Computed values

When trigonal HfTi2Mo3N6 [P3m1] is calculated with GGA-PBE, the density of states within about 0.4 eV of the Fermi energy is 0.521 states/eV per atom.
We ran r²SCAN on monoclinic Cd5MgS6 [Cm] and found that its enthalpy of formation is -0.94 eV per atom.
When Y3AlO6 [R3] (+1.6% biaxial strain in the (0001) plane, other dimensions held) is calculated with HSE06@PBE, the calculated min. direct gap is 6.173 eV.
We ran GGA-PBEsol on tetragonal Pb2ZrSnO6 [P4/mmm] and found that its elastic stiffness coefficient c33 is 302.4 GPa and its elastic stiffness coefficient c44 is 71.03 GPa.